DFT results

When the (11-20) surface plane of ordered PbS0.6Se0.2Te0.2 (R3m) (6.4 Å film) is calculated with PBEsol, the surface energy per unit area is 0.5 J m⁻².
We ran LDA on ordered Zr0.25Ti0.75Si (Pm) and found that its near-Fermi-level density of states (DOS, window half-width ≈ 0.4 eV) is 0.381 states/eV per atom.
When Ba3Ge2 (P4_32_12) is calculated with PBEsol, the volume is 33 Å3/atom.
We ran PBEsol on the (001) surface of HfO2 (Pbca) (15.1 Å film) and found that its valence band maximum below the vacuum level is 7.2 eV.
When the (100) surface of NaAg2SbS4 (I-42m) (6.1 Å film) is calculated with HSE06@PBE, the valence band maximum below the vacuum level is 6.0 eV.
When the (010) surface plane of ZrTi2N3 (Immm) (8.8 Å film) is calculated with PBEsol, the vacuum work function is 2.7 eV.
We ran PET-MAD-S 1.6 (machine-learned potential) on HfTiCSi (Pmc2_1) (remark: without LO-TO splitting) and found that its maximum zone-center phonon frequency (no LO-TO splitting) is 491 1/cm.
We ran r²SCAN on a sheet of TaWTe4 and found that its average distance from each atom to its closest neighbor is 2.745 angstrom, its vertical distance between the top and bottom atoms is 3.752 angstrom, its cell length a is 3.632 angstrom, its b-axis lattice constant is 6.284 angstrom and its average bond length from Te to its 3 closest atoms is 2.770 angstrom.